Q: What does DFT-HSE06 give for hexagonal close-packed aluminum (uniaxial strain ∥ [0001]: +1.6%)?
A: The lowest optical phonon at the zone centre (negative if imaginary) is 133.6 cm⁻¹.

Q: What does r2SCAN+rVV10 give for Ge2SSeTe2 (Pm)?
A: The lowest optical phonon at the zone centre (negative if imaginary) is 42.65 cm⁻¹.

Q: What does DFT-PBEsol give for L12 NbRu₃ ((111) in-plane biaxial strain of -2.4%)?
A: The lowest optical phonon at the zone centre (negative if imaginary) is 146.1 cm⁻¹.

Task: estimate the DFT-r2SCAN result for Cr₂WRh₉ (P-3m1).
Answer: lowest optical phonon at the zone centre (negative if imaginary) 105.2 cm⁻¹

Task: estimate the MACE-MPA-0 (machine-learned potential) result for InFeB2O6 (R-3) (+1% uniaxial strain along [11-20]) (remark: not the ground state).
Answer: lowest optical phonon at the zone centre (negative if imaginary) 166.2 cm⁻¹

Q: What does DFT-r2SCAN give for HfZr₂SnC₄ (P3m1)?
A: The lowest optical phonon at the zone centre (negative if imaginary) is 65.54 cm⁻¹, the mean lattice thermal conductivity at 300 K is 45.67 W/(m K), the lattice thermal conductivity across the c axis at 300 K is 58.02 W/(m K), the lattice thermal conductivity along the c axis at 300 K is 20.95 W/(m K) and the mean lattice thermal conductivity at 300 K with a single isotope of each element is 54.52 W/(m K).

Task: estimate the DFT-r2SCAN result for CdCu₄S₄Se (R3m).
Answer: lowest optical phonon at the zone centre (negative if imaginary) 28.99 cm⁻¹

Q: What does SevenNet-0 (machine-learned potential) give for Ta2Ti2GeSi (P4mm)?
A: The lowest optical phonon at the zone centre (negative if imaginary) is 79.81 cm⁻¹.

Q: What does PET-OMAD-S (machine-learned potential) give for Ta₂CrIr (P4/mmm)?
A: The lowest optical phonon at the zone centre (negative if imaginary) is 104.2 cm⁻¹.

Q: What does DFT-PBEsol give for CaSn₂As (P4/mmm)?
A: The lowest optical phonon at the zone centre (negative if imaginary) is 50.29 cm⁻¹.

Q: What does DFT-PBEsol give for ordered Mg₀.₂Cd₀.₈Te (R3m) (uniaxial strain ∥ [1-100]: +2.25%)?
A: The lowest optical phonon at the zone centre (negative if imaginary) is 20.16 cm⁻¹.

Task: estimate the DFT-r2SCAN result for MnAlH₆ (R-3) (remark: doubtful: it relaxed to a cell whose proportions differ from the given one's by over 8%).
Answer: lowest optical phonon at the zone centre (negative if imaginary) 265.9 cm⁻¹

Task: estimate the MACE-MPA-0 (machine-learned potential) result for CaLiP (P6₃/mmc).
Answer: lowest optical phonon at the zone centre (negative if imaginary) 63.47 cm⁻¹

Q: What does SevenNet-0 (machine-learned potential) give for Cd₂AsI (I-42d) (2 GPa)?
A: The lowest optical phonon at the zone centre (negative if imaginary) is 30.62 cm⁻¹.

Q: What does PET-OMAD-S+D3(BJ) (machine-learned potential) give for chalcopyrite AGSe?
A: The lowest optical phonon at the zone centre (negative if imaginary) is 12.15 cm⁻¹.

Task: estimate the DFT-r2SCAN result for MnIrPtAl (F-43m).
Answer: lowest optical phonon at the zone centre (negative if imaginary) 142.0 cm⁻¹